Calculations on HfCl$_{4}$ adsorbate on the clean (111) surface of gold (0.86 intact molecules per nm²) with r2SCAN+rVV10 (remark: the real surface's reconstruction is left out) yield a shortest bond from adsorbate Hf to surface Au of 2.82 Å, a shortest bond from adsorbate Cl to surface Au of 2.64 Å and a largest change in Hf-Cl bond length on adsorption of 0.163 Å.